r2SCAN meta-GGA predicts that Ag3NbSe2Te2 (#35) (remark: without LO-TO splitting) has a top optical phonon of 285 cm⁻¹.
r2SCAN meta-GGA predicts that ottemannite (Sn2S3) (#62) (+1.5% uniaxial strain along [010]) (remark: without LO-TO splitting) has a top optical phonon of 318 cm⁻¹.
DFT (PBEsol) gives ordered Ga0.6Al0.4P0.4Sb0.6 (#160) (+1% biaxial strain in the (0001) plane, other dimensions held) (remark: without LO-TO splitting) a top optical phonon of 368 cm⁻¹.
DFT (PBEsol) predicts that Ba4PCl5 (Immm) (remark: without LO-TO splitting) has a top optical phonon of 220 cm⁻¹.
r2SCAN meta-GGA predicts that Cu2CdSnS2Se2 (Fmm2) (remark: without LO-TO splitting) has a top optical phonon of 315 cm⁻¹.
SevenNet-l3i5 (machine-learned potential) predicts that InGa4Bi5 (I-4m2) (remark: without LO-TO splitting) has a top optical phonon of 155 cm⁻¹.
PET-OMat-S (machine-learned potential) predicts that IrNiIn4 (P4/mmm) (on the lattice of IrNiSn4) (remark: without LO-TO splitting) has a top optical phonon of 164 cm⁻¹.
DFT (PBEsol) predicts that Pb2HgSSe2 (#44) (remark: without LO-TO splitting) has a top optical phonon of 175 cm⁻¹.